Crystal  Space group  Method  Remark  Result  lab value
fcc Au(111)/rhombohedral Al$_{2}$O$_{3}$(01$\bar{1}$2) interface  -  r2SCAN+rVV10  this method failed a lab check: work of separation  work of separation W$_{sep}$ 0.884 J m⁻²  -
orthorhombic NiSi(001) contact on tetragonal CuGaTe$_{2}$(110)  -  r2SCAN+rVV10 with HSE06 band edges  this method failed a lab check: a barrier's change between two metals on one substrate  Schottky barrier to the conduction band 0.742 eV; Schottky barrier to the valence band 0.457 eV  -
orthorhombic AlInN$_{2}$(110) [wurtzite (10-10)]/apatite Ca$_{5}$P$_{3}$O$_{12}$F(11$\bar{2}$0) interface  -  r2SCAN+rVV10  -  work of separation W$_{sep}$ 1.24 J m⁻²; shortest distance across the interface 1.78 angstrom; interfacial dipole shift 1.05 eV  -
rhombohedral Bi$_{4}$Se$_{3}$(0001)/bcc W(110) interface  -  r2SCAN+rVV10  -  work of separation W$_{sep}$ 2.22 J m⁻²; shortest distance across the interface 2.49 angstrom; contact potential 0.235 eV  -
Bi$_{4}$ZnLa$_{2}$  P$\bar{4}$m2  r2SCAN+rVV10  -  volume 30.4 A^3/atom  -
P-3m1 BaMg2As2(0001) on Fd-3m Si(100), fit 4  -  r2SCAN+rVV10  -  work of separation W$_{sep}$ 1.22 J m⁻²; shortest distance across the interface 2.43 angstrom; interfacial dipole shift -1.59 eV  -
Al$_{0.3125}$Ga$_{0.6875}$As$_{0.5625}$P$_{0.4375}$/InAlP (25% In) on In$_{0.25}$Al$_{0.75}$P(001)  -  HSE06+SOC  -  conduction-band offset (second layer minus the first layer) -0.349 eV; valence-band offset (first layer minus the second layer) 0.538 eV; calculated energy gap of the first layer 2.01 eV; calculated energy gap of the second layer 2.20 eV  -
Pbcn FeAl3Si2(001) on Fm-3m ScS(100)  -  r2SCAN+rVV10  -  work of separation W$_{sep}$ 1.31 J m⁻²; shortest distance across the interface 2.82 angstrom; contact potential 2.00 eV  -
bilayer with MoS$_{2}$ on top of WSeTe  -  HSE06 with r2SCAN's spin-orbit shift  -  calculated energy gap of the bottom layer 1.49 eV; calculated energy gap of the top layer 2.07 eV  -
Fdd2 TiP2S6(100) on Pna21 ZnGeN2(010)  -  r2SCAN+rVV10 with HSE06 band edges  -  valence-band offset (film minus the substrate) -0.342 eV; conduction-band offset (film minus the substrate) -1.28 eV  -
Pd(001) deposited on PbWO$_{4}$(101)  -  r2SCAN+rVV10  -  interfacial distance 2.07 angstrom  -
I4/mmm In(001) on Fd-3m HfMo2(100), fit 2  -  r2SCAN+rVV10  -  work of separation W$_{sep}$ 3.33 J m⁻²; shortest distance across the interface 2.86 angstrom; contact potential 0.321 eV  -
bcc Li(110)/orthorhombic PtGe$_{2}$(010) interface, fit 4  -  r2SCAN+rVV10  -  work of separation W$_{sep}$ 2.19 J m⁻²; shortest distance across the interface 2.46 angstrom; contact potential -1.46 eV  -
rhombohedral NaInSe$_{2}$(10$\bar{1}$4)/fluorite CaF$_{2}$(110) interface  -  r2SCAN+rVV10  -  work of separation W$_{sep}$ 0.640 J m⁻²; shortest distance across the interface 2.24 angstrom; interfacial dipole shift 1.30 eV  -
bcc Li(100) contact on trigonal GeO$_{2}$(01$\bar{1}$1), fit 2  -  r2SCAN+rVV10 with HSE06 band edges  this method failed a lab check: a barrier's change between two metals on one substrate  Schottky barrier to the conduction band 0.0856 eV; Schottky barrier to the valence band 5.35 eV  -
rhombohedral Zr$_{3}$O(10$\bar{1}$1)/fcc Cu(100) interface, fit 4  -  r2SCAN+rVV10  -  work of separation W$_{sep}$ 2.97 J m⁻²; shortest distance across the interface 2.54 angstrom; contact potential -1.37 eV  -
hexagonal TaS$_{2}$(0001)/rock-salt LiI(100) interface  -  r2SCAN+rVV10  -  shortest distance across the interface 3.66 angstrom; interfacial dipole shift 0.315 eV  -
Zr5Si3 on InP(001)  -  r2SCAN  -  specific interface energy γ$_{i}$ -0.381 J m⁻²  -
Pm-3m Mg3NF3(100) on Fm-3m NaBr(100)  -  r2SCAN+rVV10 with HSE06 band edges  -  valence-band offset (film minus the substrate) 0.420 eV; conduction-band offset (film minus the substrate) 0.565 eV  -
tetragonal Sr$_{4}$P$_{2}$O(001) with a tetragonal InGaSb$_{2}$(100) [zincblende (110)] overlayer  -  r2SCAN+rVV10 with HSE06 band edges  -  valence-band offset (film minus the substrate) 0.992 eV; conduction-band offset (film minus the substrate) -0.801 eV  -
Cd on an AlAs(110) substrate  -  r2SCAN with HSE06 band edges  this method failed a lab check: a barrier's change between two contacts on one III–V crystal; this method failed a lab check: a barrier's change between two nitrides or other such compounds on Si or Ge  Schottky barrier to the conduction band 1.15 eV; Schottky barrier to the valence band 0.843 eV  -
CdS/CdSe on InP(001)  -  HSE06+SOC  -  conduction-band offset (second layer minus the first layer) -0.134 eV; valence-band offset (first layer minus the second layer) -0.654 eV; calculated energy gap of the first layer 2.09 eV; calculated energy gap of the second layer 1.30 eV  -
fcc Al(111) contact on tetragonal ZrO$_{2}$(101), fit 2  -  r2SCAN+rVV10 with HSE06 band edges  this method failed a lab check: a barrier's change between two metals on one substrate  Schottky barrier to the conduction band 1.29 eV; Schottky barrier to the valence band 4.40 eV  Al on ZrO2: Schottky barrier for electrons 1.6 eV (film, internal photoemission)
Ni(001) deposited on PbWO$_{4}$(101)  -  r2SCAN+rVV10  -  interfacial distance 1.94 angstrom  -
cubic Ni$_{3}$Ge(110) contact on cubic CsPbF$_{3}$(110)  -  r2SCAN+rVV10 with HSE06 band edges  this method failed a lab check: a barrier's change between two metals on one substrate  Schottky barrier to the conduction band 1.17 eV; Schottky barrier to the valence band 1.59 eV  -
rhombohedral GeSb$_{2}$Te$_{4}$(0001) with a cubic GaP(110) overlayer  -  r2SCAN+rVV10 with HSE06 band edges  -  valence-band offset (film minus the substrate) -0.736 eV; conduction-band offset (film minus the substrate) 1.25 eV  -
hexagonal Ni$_{3}$N(0001)/cubic CsPbCl$_{3}$(100) interface  -  r2SCAN+rVV10  this method failed a lab check: work of separation  work of separation W$_{sep}$ 1.11 J m⁻²  -
P6/mmm TaB2(10-11) on Fm-3m CoSi2(110)  -  r2SCAN+rVV10  -  work of separation W$_{sep}$ 3.13 J m⁻²; shortest distance across the interface 2.05 angstrom; contact potential -0.491 eV  -
Fm-3m VN(100) on F-43m BP(100)  -  r2SCAN+rVV10 with HSE06 band edges  this method failed a lab check: a barrier's change between two metals on one substrate  Schottky barrier to the conduction band 1.25 eV; Schottky barrier to the valence band 0.702 eV  -
P63/mmc Mg(0001) on R-3m Sr3P2O8(0001)  -  r2SCAN+rVV10 with HSE06 band edges  this method failed a lab check: a barrier's change between two metals on one substrate  Schottky barrier to the conduction band 3.19 eV; Schottky barrier to the valence band 4.35 eV  -
I4/mcm Co2B(101) on F-43m CdS(110)  -  r2SCAN+rVV10  this method failed a lab check: work of separation  work of separation W$_{sep}$ 1.48 J m⁻²  -
VPa$_{2}$S$_{6}$  P2$_{1}$/c  r2SCAN+rVV10  -  volume 20.1 A^3/atom  -